According to r²SCAN+rVV10, the (010) surface of Sc2S3 (Fddd) (7.7 Å film) has a CBM depth below vacuum of 4.3 eV.

At the DFT-PBEsol level, a (11-20)-oriented Rh3Cu surface (R-3m, #166) (5.3 Å slab) shows a WF of 4.8 eV.

According to PET-OMat-S (machine-learned potential), Ti2AgAl3 (P3m1, #156) has a compression modulus of 92 GPa.

According to DFT-HSE06, a (110)-oriented Hf3CuC surface (Cmcm, #63) (12.6 Å slab) has a WF of 3.1 eV.

At the DFT-HSE06 level, a film, in (11-20) orientation, of Hf4InC2Sb (~8 Å thick, indexed on the ordered crystal's axes, outermost Sb replaced by As) shows a computed band-gap energy of 0.0 eV.

According to DFT-r2SCAN, ScPt6Al (P4/mmm) has a DOS within ~0.4 eV of E_F of 0.540 states/eV per atom.

According to DFT-r2SCAN, an iron-for-cobalt substitution (6-fold site) in Co2Al5 (P6_3/mmc, #194) (on 1 of 8 sublattice sites) has a lattice constant a of 7.611 Å, a lattice parameter c of 7.547 Å, a mean dopant-site bond length (CN = 6) of 2.329 Å and a relative change in volume per atom of 0.304 %.

According to DFT-r2SCAN, CaRhP (I4_1md, #109) has a heat of formation of -1.1 eV/atom.

According to DFT (LDA), a cadmium-for-zirconium substitution in Co2ZrSi2 (I4/mmm, #139) (on 1 of 5 sublattice sites) (remark: doubtful: it includes the strain energy of another functional's geometry) has a substitution energy of 3.7 eV.

According to r²SCAN+D3(BJ)-ATM, the neutral oxygen vacancy (site 2 of 5) in Ba2VPO7 (Cm, #8) (33-atom supercell) has a computed max. energy gap near E_F of 2.878 eV and a computed HOMO-LUMO energy gap ΔE_HL of 2.878 eV.

According to MACE-MPA-0 (machine-learned potential), an arsenic-for-nitrogen substitution (site 2 of 3) in Ba2VN3 (Cmce, #64) (on 1 of 12 sublattice sites) has a substitution energy of 1.0 eV.

At the DFT-r2SCAN level, the neutral chromium vacancy in CrSnO2 (R-3m, #166) (28-atom cell, chemical potentials of the pure elements) shows a defect formation energy of 5.1 eV.